Within B3LYP-D4/C-PCM with 12 explicit outer waters, [Pb(NH3)2(H2O)3]²⁺(aq) (singlet, square-pyramidal) is found to have an average Pb–NH3 bond length of 2.498 Å, a d_avg(Pb–OH₂) of 2.682 Å, a hydrogen-bond number NHB (donor: solute, acceptor: outer waters) of 8 and a total number of HBs accepted from the outer solvating waters of 1.